Compound  Symmetry  Functional  Bulk modulus [GPa]
Pd6CdGa  P-6m2  PBEsol  176
K3Ag3As2  R-3m  PBEsol  27
Sc2Pd9Te  P4/mmm  SevenNet-0 (machine-learned potential)  133
Zr2NbTi3Ge2Si  Amm2  PET-MAD-S 1.6 (machine-learned potential)  126
Pd5Au7  C2/m  PET-OMat-S (machine-learned potential)  150
Pd4PtZr  F-43m  r2SCAN  194
ordered LaIn0.5Ga0.5  P4/mmm  PBEsol  56
Al3GaIn2N6  Pm  PET-OMat-S (machine-learned potential)  159
Ba2CuO7Si2  P-421m  r2SCAN  93
Co4Ni  Immm  PBEsol  241
GaIn2Se2Te  Cm  PET-OMat-S+D3(BJ) (machine-learned potential)  27
Ba2MgCd  P4/mmm  BEEF-vdW  18